DFT results

At the HSE level, an O vacancy with extra NH, near the a-SiO2/a-InGaZnO4 interface (0.7 Å into the a-InGaZnO4 from interface 2) (remark: one site in one model) shows a spin-only total magnetic moment of the supercell, charge state +2 of 0.00 μB.
According to r²SCAN, Si-rich a-SiN:H (13% H) containing one added Rh atom (charge state 0, averaged over cells) (remark: the glass is a bond-switching model) has a total magnetic moment at the transition state of migration of 1 μB, a d_min(Rh–X), X = any atom, migration saddle point of 1.88 Å and an E_strain of the glass (transition state of migration) of 0.94 eV.
According to HSE, S on C's site with added H near the interface of SiO2 on 4H-SiC(11-20) (2.2 Å into the 4H-SiC from interface 1) (remark: one site in one model) has a spin-only total magnetic moment of the supercell, charge state +2 of 1 μB and a Hirshfeld spin population of the most spin-polarized atom, C, charge state +2 of 0.55 μB.
According to HSE, a Ga vacancy near the interface of SiO2 on the polar faces of Al0.25Ga0.75N (5.8 Å into the Al0.25Ga0.75N from interface 1, the metal face, (0001), of Al0.25Ga0.75N against SiO2, at a site bonded to 4 N) (remark: one site in one model) has a spin-only total magnetic moment of the supercell, charge state -3 of 0.00 μB and a shortest distance between N atoms on opposite sides of the vacancy, charge state -3 of 3.46 Å.
According to HSE, In_Al defect near the interface between amorphous Al2O3 and the amorphous InGaZn4O7 beneath it (5.1 Å from interface 2 in a-Al2O3, coordinated by 5 O) (remark: one site in one model) has a spin-only total magnetic moment of the supercell, charge state 0 of 0.00 μB, an In–O bond length, the shortest bond of the In atom, in charge state 0 of 2.035 Å and an atomic charge of In in the intrinsic atomic orbital basis, charge state 0 of 1.30 e.
According to HSE, interstitial H near the interface of HfO2 on Ga-terminated GaAs(001) (0.7 Å into the amorphous HfO2 from interface 2, the lower cation-terminated (001) face of GaAs against HfO2, bonded to 1 O at charge +1, bonded to 1 O at charge -1) (remark: one site in one model) has a spin-only total magnetic moment of the supercell, charge state +1 of 0.00 μB, a H–O bond length, the shortest bond of the H atom, in charge state +1 of 0.972 Å and an atomic charge of H in the intrinsic atomic orbital basis, charge state +1 of 0.39 e.
At the HSE level, Ga_As point defect close to the Al2O3/GaAs(001) interface, As-terminated on the GaAs side (6.5 Å into the GaAs from interface 2, the lower As-terminated (001) face of GaAs against Al2O3, at a site bonded to 4 Ga) (remark: one site in one model) shows a spin-only total magnetic moment of the supercell, charge state 0 of 0.00 μB, a shortest bond distance from the Ga atom, to a neighboring Ga, charge state 0 of 2.399 Å and an atomic charge of Ga in the intrinsic atomic orbital basis, charge state 0 of -0.14 e.
At the HSE level, interstitial H near the interface of SiO2 on GaN(1-100) (5.3 Å into the GaN from interface 1, bonded to 1 N at charge +1, bonded to 3 Ga at charge -1) (remark: one site in one model) shows a spin-only total magnetic moment of the supercell, charge state -1 of 0.00 μB, a H–Ga bond length, the shortest bond of the H atom, in charge state -1 of 1.765 Å and an atomic charge of H in the intrinsic atomic orbital basis, charge state -1 of -0.24 e.
At the HSE level, a Ga dangling bond (backed by three N) with Mg in place of the Ga near the interface of Al2O3 on Al0.25Ga0.75N(0001) (depth 0.8 Å in the Al0.25Ga0.75N, Ga-polar (0001) face against Al2O3, interface 1) (remark: one site in one model) shows a spin-only total magnetic moment of the supercell, charge state 0 of 0.00 μB, a Mg–N bond length, the shortest bond of the Mg atom, in charge state 0 of 1.999 Å and an atomic charge of Mg in the intrinsic atomic orbital basis, charge state 0 of 1.63 e.
At the HSE level, an O vacancy with added F near the interface of amorphous HfO2 on amorphous SiO2 (1.5 Å into the amorphous SiO2 from interface 1) (remark: one site in one model) shows a spin-only total magnetic moment of the supercell, charge state 0 of 1 μB, a F–Si bond length, the shortest bond of the F atom, in charge state 0 of 1.620 Å, an atomic charge of F in the intrinsic atomic orbital basis, charge state 0 of -0.49 e and a Hirshfeld spin population of the most spin-polarized atom, Hf, charge state 0 of 0.42 μB.
According to HSE, a Ge vacancy near the interface of SiO2 on Si0.75Ge0.25(110) strained to Si (2.9 Å into the Si0.75Ge0.25 from interface 1, at a site bonded to 1 Ge + 3 Si) (remark: one site in one model) has a spin-only total magnetic moment of the supercell, charge state -2 of 0.00 μB and a minimum Si-Ge distance across the vacancy (q = -2) of 2.60 Å.
According to HSE, a regular Si atom (as a self-trapping site) near the interface of HfO2/SiO2 on Si(001) (interface 1: SiO2/top Si(001) face, depth into amorphous SiO2: 2.4 Å, site coordination: 4 O) (remark: one site in one model) has a spin-only total magnetic moment of the supercell, charge state 0 of 0.00 μB.
At the HSE level, H interstitial close to the Ge(001)/SiO2 interface (depth of 5.6 Å in amorphous SiO2 from interface 2, 1 O neighbor(s) in charge state +1, 1 Si neighbor(s) in charge state -1) (remark: one site in one model; its depth differs with its charge) shows a spin-only total magnetic moment of the supercell, charge state +1 of 0.00 μB, a H–O bond length, the shortest bond of the H atom, in charge state +1 of 1.006 Å and an atomic charge of H in the intrinsic atomic orbital basis, charge state +1 of 0.42 e.
At the HSE level, an As vacancy near the interface of pseudomorphic In0.5Al0.5As on In0.5Ga0.5As(001) (3.7 Å into In0.5Ga0.5As from interface no. 1, site having 2 Ga and 2 In atoms as bonding partners) (remark: one site in one model; the defect moves or rebonds away from this site) shows a spin-only total magnetic moment of the supercell, charge state -3 of 0.00 μB and a minimum Ga-In distance across the vacancy (q = -3) of 2.66 Å.
According to HSE06+D3(BJ), interstitial H near the interface of amorphous SiO2 on monolayer MoS2 (0.4 Å into the monolayer MoS2 from interface 1, bonded to 1 O at charge +1, bonded to 1 S at charge -1) (remark: one site in one model) has a spin-only total magnetic moment of the supercell, charge state 0 of 1 μB, a H–S bond length, the shortest bond of the H atom, in charge state 0 of 1.377 Å, an atomic charge of H in the intrinsic atomic orbital basis, charge state 0 of 0.09 e and a Hirshfeld spin population of the most spin-polarized atom, Mo, charge state 0 of 0.67 μB.
At the HSE level, a V_O–H complex near the o-Hf0.5Zr0.5O2(100)/a-SiO2 interface (in o-Hf0.5Zr0.5O2, 1.8 Å away from interface 2) (remark: one site in one model; the passivant doesn't stay bonded at the defect; its depth differs with its charge) shows a spin-only total magnetic moment of the supercell, charge state +3 of 0.00 μB, a H–O bond length, the shortest bond of the H atom, in charge state +3 of 0.965 Å and an atomic charge of H in the intrinsic atomic orbital basis, charge state +3 of 0.42 e.